First-principles data

MgMo2O4 (Fd-3m)
functional: r2SCAN+U+rVV10
density ρ: 5.54 g/cc
E_hull (compound itself excluded from the hull): 6 meV atom⁻¹

MoRu2 (Cmcm)
functional: r²SCAN
density ρ: 11.63 g/cc
E_hull (compound itself excluded from the hull): 79 meV atom⁻¹
E_coh: 6.04 eV atom⁻¹
DOS at EF: 0.95 per eV per atom

(SOF3)(PF6) (Pnma)
functional: r2SCAN+rVV10
density ρ: 2.81 g/cc
E_hull (compound itself excluded from the hull): 60 meV atom⁻¹
E_coh: 3.73 eV atom⁻¹

Ti3Zn (Pm-3m)
functional: r²SCAN
density ρ: 5.38 g/cc
E_hull (compound itself excluded from the hull): 22 meV atom⁻¹
E_coh: 3.99 eV atom⁻¹
DOS at EF: 0.91 per eV per atom

BaSb2Se4 (P21/c)
functional: r²SCAN
density ρ: 5.40 g/cc
E_hull (compound itself excluded from the hull): -16 meV atom⁻¹
E_coh: 3.40 eV atom⁻¹

CuZnP4O12 (C2/c)
functional: r2SCAN+U
density ρ: 3.50 g/cc
E_hull (compound itself excluded from the hull): 7 meV atom⁻¹

MgSn(BO3)2 (R-3)
functional: r²SCAN
density ρ: 4.51 g/cc
E_hull (compound itself excluded from the hull): -22 meV atom⁻¹
E_coh: 5.95 eV atom⁻¹

Sc5S7 (P-1)
functional: r²SCAN
density ρ: 3.02 g/cc
E_hull (compound itself excluded from the hull): 10 meV atom⁻¹
E_coh: 5.60 eV atom⁻¹
DOS at EF: 0.26 per eV per atom

Sr2NiGa (R3m)
functional: r2SCAN+rVV10
density ρ: 4.02 g/cc
E_hull (compound itself excluded from the hull): 28 meV atom⁻¹
E_coh: 3.23 eV atom⁻¹
DOS at EF: 0.88 per eV per atom

Tl3PaF8 (Pm-3m)
functional: r²SCAN
density ρ: 7.14 g/cc
E_hull (compound itself excluded from the hull): 7 meV atom⁻¹
E_coh: 4.68 eV atom⁻¹

Hf4CN3 (P63/mmc)
functional: r²SCAN
density ρ: 13.32 g/cc
E_coh: 7.52 eV atom⁻¹
DOS at EF: 0.232 per eV per atom

dimethyltellurium diiodide (C2/c)
functional: r²SCAN
density ρ: 3.14 g/cc
E_hull (compound itself excluded from the hull): 52 meV atom⁻¹
E_coh: 3.25 eV atom⁻¹

Sc3ZrIr3 (R-3), no spin
functional: r²SCAN
density ρ: 10.91 g/cc
E_coh: 6.49 eV atom⁻¹
DOS at EF: 0.761 per eV per atom

palmierite-type barium orthovanadate
functional: r²SCAN
density ρ: 5.16 g/cc
E_coh: 6.08 eV atom⁻¹
experiment: density = 5.14 g/cm³ (hexagonal, 298 K)

Sc7Ge2Te2 (Imm2)
functional: r²SCAN
density ρ: 4.81 g/cc
E_hull (compound itself excluded from the hull): 41 meV atom⁻¹
E_coh: 4.59 eV atom⁻¹
DOS at EF: 0.57 per eV per atom

Ta5Mn3 (P4/mmm)
functional: r²SCAN
density ρ: 14.65 g/cc
E_hull (compound itself excluded from the hull): 13 meV atom⁻¹
E_coh: 6.27 eV atom⁻¹
DOS at EF: 0.30 per eV per atom

CoInGe (Pnma)
functional: r²SCAN
density ρ: 8.35 g/cc
E_hull (compound itself excluded from the hull): 116 meV atom⁻¹
E_coh: 3.62 eV atom⁻¹
DOS at EF: 0.57 per eV per atom

Nb3Tc2 (P4/mmm)
functional: r2SCAN+rVV10
density ρ: 9.67 g/cc
E_hull (compound itself excluded from the hull): 16 meV atom⁻¹
E_coh: 7.07 eV atom⁻¹
DOS at EF: 0.47 per eV per atom

aluminum nitride (F-43m)
functional: r²SCAN
density ρ: 3.26 g/cc
E_hull (compound itself excluded from the hull): 24 meV atom⁻¹
E_coh: 5.80 eV atom⁻¹
experiment: AlN (P63mc): cohesive energy = 1113 kJ/mol (heats of formation); AlN (hexagonal, P63mc): density = 3.25 g/cm³ (293 K)

Mn3Al2Ge (Pmmm)
functional: r²SCAN
density ρ: 5.75 g/cc
E_hull (compound itself excluded from the hull): 15 meV atom⁻¹
E_coh: 3.71 eV atom⁻¹
DOS at EF: 0.40 per eV per atom

RaFeO3 (P4/mbm)
functional: r²SCAN
density ρ: 8.21 g/cc
E_hull (compound itself excluded from the hull): 109 meV atom⁻¹
E_coh: 5.00 eV atom⁻¹

Ca2BiO2(AsO4) (Cmc21)
functional: r²SCAN
density ρ: 5.20 g/cc
E_hull (compound itself excluded from the hull): -28 meV atom⁻¹
E_coh: 4.94 eV atom⁻¹

ScIn3Se6 (R3)
functional: r²SCAN
density ρ: 5.62 g/cc
E_hull (compound itself excluded from the hull): 58 meV atom⁻¹
E_coh: 3.59 eV atom⁻¹

copper diphosphide (P21/c)
functional: r²SCAN
density ρ: 4.35 g/cc
E_hull (compound itself excluded from the hull): -23 meV atom⁻¹
E_coh: 3.72 eV atom⁻¹
experiment: density = 4.2 g/cm³